Computed values

Compound  System  Functional  Remark  Result
gas-phase dissociative electron attachment e⁻ + InMe2(SiMe3) → InMe(SiMe3) + CH3⁻  -  PBE0-D3(BJ)//ωB97X-D3(BJ)  not checked against measurements  thermochemical threshold energy at 0 K 2.62 eV
amorphous Al2O3 film surface with an areal OH density of 7.2/nm²  reaction O-H* + MoCp2H2 → O-MoH2(C5H5)* + CpH (MoCp2H2 = bis(cyclopentadienyl)dihydridomolybdenum) at a full inhibitor layer of bis(dimethylamino)dimethylsilane (bound by SiMe2(NMe2)2 + H* → SiC4H12N* + C2H7N; 1.8 per nm²), less one molecule per cell,, 1.11 nm² supercell, gas pressure 10 Pa  transition-state theory on rev-vdW-DF2//r²SCAN+rVV10  not checked against measurements; one patch of a glass that a learned potential made; the slab has a lower form; with estimated vibrations  log10 of the net rate per site in s⁻¹, ignoring competing reactions (150 °C) -11.7; log10 of the net rate per site in s⁻¹, ignoring competing reactions (250 °C) -9.8; log10 of the net rate per site in s⁻¹, ignoring competing reactions (350 °C) -8.5